[r²SCAN] amorphous indium-zinc oxide (1:1 In:Zn), In atom (with a share of the trapped electrons; neighbours O at 2.17, 2.18, 2.28, 2.31 and 2.44 Å; nearest metal In at 2.78 Å; 4.45 Å from the defect) at interstitial H (charge -1; as a hydroxyl; nearest metals In at 2.5 Å, In at 2.5 Å, In at 2.7 Å, Zn at 2.8 Å and In at 2.9 Å) (remark: a learned potential made the glass; it may ionize in a larger cell; metals trap two of the electrons, and in HSE06 such forms are almost never as stable as charge +1): increase in s-electron count within the atomic sphere relative to the same atom without the defect = 0.12